First-principles data

According to HSE06-D3(BJ)//r2SCAN+rVV10, the ligand transfer F* + TiCl4 → Cl* + TiFCl3, which hands Cl to a top Sn atom (originally bonded to 6 F; already with 1 Cl in place of as many F) on (001) surface of SnF₄ (cell area 1.65 nm²) (remark: not checked against measurements; the product has a lower form) has a reaction energy (from the separated reactants to the separated products) of 1.47 eV and a desorption energy of the gaseous product of 1.18 eV.
At the r2SCAN+rVV10//rev-vdW-DF2 level, the reaction SiH2N(CH3)2* → N(CH3)2* + SiH2* on Ni/Si-terminated NiSi(010) (axes b < a < c) (remark: the same calculation in rev-vdW-DF2 missed its lab check) shows an activation barrier from the adsorbed reactant of 0.16 eV.
At the rev-vdW-DF2 level, *Al(C₂H₅)₂ → *Al(C₂H₅) + *C₂H₅ on the Al-terminated (10-11) facet of Ni₂Al₃ (remark: this method puts whole depositions too far uphill) shows a reaction energy (each species adsorbed separately) of -0.64 eV.
According to PBEsol on r2SCAN+rVV10 geometries, a Pca2_1 Hf₀.₅Zr₀.₅O₂ (011) slab in vacuum (8 cation layers) (P ∥ c, Hf/Zr layer-ordered, ε = -3% biaxial, 1 OH⁻ on the +P face and 1 H⁺ on the −P face per 35 Å²) (remark: not checked against measurements; it may have no barrier to the lower form; sensitive to the arrangement of H; only metastable) has a vacuum level at the polarization's positive face minus that at its negative face of 0.92 eV.
According to r2SCAN+rVV10, the reaction GaCH3(g) + H* → GaH(CH3)* (insertion in a surface bond) at a surface N atom on H-covered AlN(000-1) (H on three top atoms in four, 1.00 nm² cell) has a length of the new Ga-N bond in the product of 2.08 Å and a length of the new Ga-H bond in the product of 1.58 Å.
At the DFT-r2SCAN level, an O atom (bonded to 2 In and 2 Zn; 2.87 Å from the defect) at interstitial H (charge +1; as a hydroxyl; nearest metals Zn at 2.4 Å, In at 2.8 Å, In at 2.8 Å, In at 2.9 Å and In at 3.2 Å) in amorphous InZnO_x (In/Zn = 2/1) (remark: such values missed their lab check; a learned potential made the glass; the sign means little, as η is near 1) shows a quadrupole coupling C_Q of ¹⁷O of -1.75 MHz and a field-gradient asymmetry η of 0.99.
According to harmonic transition-state theory on r2SCAN+rVV10//rev-vdW-DF2, AlH(CH₃)₂(ads) → Al(CH₃)₂(ads) + H(ads) on Al-terminated RuAl(100) at an EtCp precoverage of 2.5 nm⁻² (A = 1.61 nm²) (remark: the same calculation in rev-vdW-DF2 missed its lab check on clean surfaces' barriers; the layer rearranges into a higher form than its reference, and a lower one may exist; an adsorbed state may be short-lived; the search may have missed a lower arrangement of the layer) has a log10 of the backward rate constant in s⁻¹ (300 °C, per site at unit coverages) of 11.1.
According to r2SCAN on HSE06 geometries, Au on Si's site in 3C-SiC in F-43m (3C polytype, charge -2, spin 1/2, about Cs symmetry, nucleus: C with 4 Si at 1.87 to 1.91 Å, 2.92 Å from the atom with the most spin, mean of 2 alike) (remark: in a test radical the isotropic part was over 25% off the all-electron value) has an isotropic ¹³C hyperfine coupling a of 17.7 MHz and an axial ¹³C hyperfine coupling b (A∥ = a + 2b) of 3.19 MHz.
According to rev-vdW-DF2 on r2SCAN+rVV10 geometries, the reaction Ge-Ge + H2 → Ge-H + H-Ge of one molecule with one Ge-Ge bond in non-crystalline GeSe (single site chosen for a low-energy TS: bond length 2.7 Å, Ge under attack bound to 3 Se and 1 Ge, departing Ge bound to 2 Se and 2 Ge with angles of 101°, 113° and 127° to that bond) (remark: barely checked against measurements; a learned potential made the glass; other bonds change too; probably about 0.2 eV too low, to judge by coupled cluster on molecules) has a transition-state energy (relative to the free gas and the empty glass) of 0.76 eV and an activation barrier (from the molecule's lowest state beside the bond) of 0.31 eV.
At the optB88-vdW//rev-vdW-DF2 level, the reaction ScCp2Cl(g) + 2 SiH4(g) → ScSi(s) + 2 CpH(g) + SiH3Cl(g) + 3/2 H2(g) (remark: this method missed its lab check, putting depositions too far uphill) shows an electronic reaction energy of 1.86 eV, a reaction free energy with each gas at 1 bar (200 °C) of 0.94 eV, a reaction free energy with each gas at 1 bar (300 °C) of 0.75 eV and a reaction free energy with each gas at 1 bar (400 °C) of 0.55 eV.
According to DFT-PBEsol, nitrogen diffusion along the Σ5 (310)[001] symmetric tilt grain boundary in fcc iridium (remark: the same calculation in r2SCAN missed its lab check) has an energy of the substitutional N above the most stable state of N there of 1.01 eV and an energy of the interstitial N above the most stable state of N there of 0.00 eV.
According to HSE06 on r2SCAN geometries, an O atom (bonded to 1 In and 2 Ga; 2.69 Å from the defect) at an O vacancy holding one H (charge +1; as H on metal; the missing O was bonded to 3 Ga; nearest metals Ga at 1.9 Å, Ga at 1.9 Å, Ga at 2.6 Å, In at 3.2 Å and Ga at 3.3 Å) in amorphous InGaO_x (In/Ga = 1/2) (remark: such values missed their lab check; a learned potential made the glass) has a quadrupole coupling C_Q of ¹⁷O of 5.83 MHz.
According to r2SCAN+rVV10, AlN:Hf,C (layered hexagonal, planarity enforced, Hf = 2.08% of cations, C = 2.08% of anions) (zero pressure, one Al₄₇HfCN₄₇ SQS) has a volume per cation site of 19.63 Å³ and a c/a ratio of 1.261.
According to DD-PBE0 on HSE06 geometries, the Ca(Sn) defect in rutile tin dioxide in P4₂/mnm (charge +1, spin 3/2, about Cs symmetry, nucleus: Sn with 6 O at 1.99 to 2.15 Å, 2.15 Å from the atom with the most spin) (remark: the ground state is unsure; the isotropic part lacks core polarization) has an isotropic ¹¹⁹Sn hyperfine coupling a of 43.7 MHz and an axial ¹¹⁹Sn hyperfine coupling b (A∥ = a + 2b) of 1.54 MHz.
According to RPBE//r2SCAN+rVV10, the etch step (*Si)SiI3 + I(g) → *Si• + SiI4(g) (I• breaking the last Si-Si back bond) on (111) surface of silicon with one H atop every top-layer Si atom (cell area 1.15 nm²) (remark: r2SCAN+rVV10 missed its lab check on barriers; a lower path may exist; its electronic state is in doubt; semilocal DFT tends to lower or remove radicals' barriers) has a reverse barrier (from an intermediate) of 1.65 eV.
At the r2SCAN + defect scattering theory level, interstitial O next to a vacancy of Zr in ZrSi2 in Cmcm (remark: not checked against measurements; another form has nearly the same energy) shows a residual resistivity in the dilute limit (averaged over directions) of 76.1 μΩ cm per at.%, a residual resistivity in the dilute limit (along a) of 61.0 μΩ cm per at.%, a residual resistivity in the dilute limit (along b) of 120 μΩ cm per at.% and a residual resistivity in the dilute limit (along c) of 46.8 μΩ cm per at.%.
At the r2SCAN+rVV10 level, the reaction HCl(g) → HCl(surface, split or whole) on HCl-loaded (4.1 per nm²) GaN(10-10) with one NH₂ bound to each top Ga and one H bound to each top N (cell area 0.99 nm²) (remark: not checked against measurements) shows a mean reaction energy (from zero up to this coverage) of -1.75 eV and a mean reaction energy (from 2.0 per nm² up to this coverage) of -1.73 eV.
At the DD-PBE0 on HSE06 geometries level, Ni on B's site in BN in F-43m (charge -1, spin 1, about Cs symmetry, nucleus: Ni with 4 N at 1.81 to 1.82 Å, part of the defect and with the most spin) shows a net spin on the atom (in its Voronoi cell) of 1.522 electrons.
At the ωB97M-V/SMD//B3LYP-D4 level, the aqueous oxidation of the Si-H bond of SiH3-H by H2O2 with NH3 (3 further explicit waters, etchant at 1 mol/L, its parts already together, multistep oxidation) (remark: this method missed its lab check) shows a Gibbs energy barrier at 25 °C (largest rise from the reactants or any minimum reached first) of 112.0 kJ/mol and a log10 of the Eyring rate per bond in s⁻¹ (25 °C, 1 mol/L of preassociated etchant) of -6.8.
At the r2SCAN on r2SCAN+rVV10 geometries level, the reaction Zr-O + CH3OH → Zr-OCH3 + H-O of one molecule with one Zr-O bond in non-crystalline ZrO₂ (a 2.18-Å bond chosen so that the product is low in energy, with 6 O on the attacked Zr and 4 Zr on the leaving O at 100°, 103° and 106° to the bond) (remark: the same calculation in r2SCAN+rVV10 missed its lab check on reaction energies; a learned potential made the glass; other bonds change too; the search is unsure in glasses with a metal; the attacked bond doesn't fully break) shows a reaction energy (from the free gas and the empty glass, negative if favourable) of 0.20 eV.
According to DFT (LDA), polar orthorhombic Hf₀.₇₅Zr₀.₂₅O₂ (space group 29) with cation-site Mg at 3.12% and compensating O vacancies on 1.56% of the O sublattice (zero stress, one Hf₂₃Zr₈MgO₆₃ SQS supercell, coherent switching, oxygen moving across the cation planes, Pbcm pathway) (remark: not checked against measurements) has a switching barrier of 149.5 meV per formula unit, an energy of the reversed state relative to the start, with the dopants left in place of -2.1 meV per formula unit and a spontaneous polarization (half the charge switched along c) of 66.1 μC/cm².
According to RPBE//r2SCAN+rVV10, the etch step *TiF + *O + HF(g) + H2O(g) → *TiF-F + *O-H + H2O(g) (HF splitting its H-F bond over TiF and O, with H2O as the proton's relay) on rutile-type TiO₂(110) fluorinated to 5.2 terminal F and 5.2 bridging F per square nanometer (cell area 1.15 nm²) (remark: not checked against measurements; a better way to the gas may need less; a higher saddle may lie on the way; sensitive to the slab's thickness; the saddle covers only a later part of the step; the surface is metastable, as it has a lower form) has an overall barrier (largest rise from any state to a later one, desorption included) of 1.17 eV.
According to DFT-HSE06, the Arᵢ defect in ordered Mg₀.₅Zn₀.₅O in Pmc2₁ (ordered phase of the alloy) has a distance from the Ar atom to its nearest neighbour, Mg (charge 0) of 2.23 Å.
According to r2SCAN+rVV10, one Ne atom in non-crystalline Al₃O₃N (static structure, most stable location in one simulation box, center-to-nearest-atom distance in undisturbed glass: 2.24 Å, shortest contact: Ne···O 2.38 Å) (remark: a learned potential made the glass) has a harmonic wavenumber of the guest with the glass held still (highest mode) of 320 cm-1, a harmonic wavenumber of the guest with the glass held still (2nd highest mode) of 180 cm-1 and a harmonic wavenumber of the guest with the glass held still (3rd highest mode) of 140 cm-1.